First-principles data

## STe5 (C2, #5), temperature: 300, bands: hse06, carriers: holes, doping: 19
AMSET without the carriers' screening of phonons (r2SCAN's bands fitted to HSE06's, with spin-orbit coupling) results
fraction of hole scattering due to polar phonons in the pure crystal at 300 K: 71 %
hole POP scattering rate at 300 K (undoped crystal): 16.7 per ps
thermoelectric power from AMSET for 10¹⁹ holes/cm³ at 300 K: 232 uV/K

## LiIn4P3TeS (R3m)
r2SCAN+rVV10 results
shear elastic modulus: 18 GPa
Young's modulus E: 46 GPa

## Co6MgSi6 (P6/mmm, #191), (11-22) slab, no spin
r²SCAN results
γ_surf: 2.13 J/m^2

## NOP (R32, #155)
r²SCAN results
net magnetic moment μ: 0.00 μB per atom

## OSc3Zn3 (Fd-3m, #227)
r²SCAN results
bulk modulus K: 111 GPa

## N2ScTi (P4/mmm, #123), spin-orbit: if heavy
r²SCAN results
r2SCAN square-wire resistivity ρ (w = 8 nm, T = 300 K, any SOC correction included): 21.5 μΩ-cm

## B2MoS4 (R3m, #160), temperature: 300
HSE06+D3 results
average lattice thermal conductivity without isotope scattering at 300 K from the Boltzmann transport equation using HSE06: 125.66 W/m·K
proportion of heat-carrying phonon scattering due to 4-phonon interactions at 300 K (Peierls-Boltzmann equation, HSE06 hybrid functional): 2.0 %
mean free path above which phonons carry half of the heat at 300 K (Boltzmann transport, HSE06): 208.8 nm

## Os3PtSb12Sr (R-3, #148), temperature: 300
PBEsol results
lattice thermal conductivity along the most conductive direction at 300 K from the Boltzmann transport equation with PBEsol: 5.01 W/m·K
average lattice thermal conductivity of the isotopically pure crystal at 300 K (BTE, PBEsol): 4.63 W/m·K
PBEsol-BTE ratio of four-phonon to total scattering for heat-transporting modes at T = 300 K: 12.6 %
thermal-conductivity-weighted median phonon mean free path Λ_50 at 300 K (Boltzmann transport, PBEsol): 74.8 nm
PBEsol lattice thermal conductivity κ_a at T = 300 K from the Peierls–Boltzmann equation: 4.39 W/m·K
PBEsol phonon thermal conductivity in the b direction at 300 K from Boltzmann transport theory: 4.39 W/m·K

## BePO2N (Cm)
HSE06 results
theoretical min. direct gap: 7.52 eV

## Bi2Ca6Si (P21/c, #14)
HSE06 results
theoretical min. direct gap: 0.66 eV

## AlB2 (R-3m, #166)
G0W0 from r2SCAN results
hot-electron lifetime at 2 eV (G0W0): 8.9 fs
single-shot GW inelastic MFP of excited electrons at 2 eV: 7.3 nm
single-shot GW inelastic MFP of excited electrons at 5 eV: 3.4 nm
G0W0 hole lifetime at 2 eV: 5.5 fs
inelastic scattering length of holes at 2 eV in the G0W0 approximation: 4.7 nm

## MgHg2ZnSe4 (I-42m), bands: hse06, direction: fastest, kelvin: 300, field: 100, length: 50
ensemble Monte Carlo (on r2SCAN's valleys corrected by HSE06) results
electron peak velocity v_peak: 1.72 10⁷ cm/s
average electron transit velocity for the first 50 nm traveled in a 100 kV/cm field: 3.95 10⁷ cm/s

## CaCl3F2NaSn (Cm, #8)
r²SCAN results
formation energy: -2.40 eV atom⁻¹

## Cu3O12Ta2Ti2 (Pn-3, #201)
r2SCANh results
maximum local magnetic moment: 0.71 μ_B
μ_0M: 0.00 T
min(E_non-FM) − E_FM: -4 meV per magnetic atom

## Os2PoTe3 (R-3, #148)
r2SCAN+rVV10 results
bulk modulus K: 138 GPa

## MgRh2TiO6 (R3)
r2SCAN+U results
formation energy: -2.10 eV atom⁻¹

## B82-Zr2Al (P63/mmc)
PBEsol results
shear elastic modulus: 57 GPa
Young's modulus E: 146 GPa

## Fe9Sn (P4/m, #83), (001) slab
r²SCAN results
γ_surf: 1.94 J/m^2

## Ag5Al2Ni (P4/mmm, #123)
r²SCAN results
net magnetic moment μ: 0.00 μB per atom

## CrMnSiV2 (Cm, #8)
r²SCAN results
formation energy: -0.31 eV atom⁻¹

## AlAsGe2In2Li2 (Cc, #9)
r²SCAN results
formation energy: -0.35 eV atom⁻¹

## PbS (Cmcm, #63)
optB86b-vdW results
density: 7.67 g cm⁻³
decomposition energy ΔE_d (compound minus competing phases): 35 meV/atom
experimental value: PbS (Fm-3m): density 7.61 g/cm³ (298 K)

## MgHgSeS (R3m)
r2SCAN+rVV10 results
bulk modulus K: 55 GPa

## GeRhTe (Pbca, #61)
r²SCAN results
formation energy: -0.52 eV atom⁻¹

## Au4Ge3 (I41/amd)
r²SCAN results
density: 11.75 g cm⁻³
atomization energy per atom: 3.50 eV atom⁻¹
DOS at the Fermi level: 0.34 per eV per atom

## Ca4SnO5 (I4/m)
r2SCAN+rVV10 results
bulk modulus K: 117 GPa

## DyMg7 (Cmcm, #63)
r²SCAN results
density: 2.88 g cm⁻³
DOS at the Fermi level: 0.59 per eV per atom

## Al7B8BeFO27Sr4 (R3, #146)
HSE06 results
theoretical electronic band gap: 6.36 eV

## Pb3MgS4 (I-43m)
r²SCAN results
net magnetic moment μ: 0.00 μB per atom

## Ru2Ta3 (P4/nmm, #129)
r²SCAN results
theoretical electronic band gap: 0.00 eV

## CoSbSe (Pbca, #61), (010) slab, no spin
r²SCAN results
γ_surf: 0.85 J/m^2

## BF7S (P-3, #147)
HSE06+D3 results
theoretical min. direct gap: 7.41 eV
density: 2.19 g cm⁻³
decomposition energy ΔE_d (compound minus competing phases): 28 meV/atom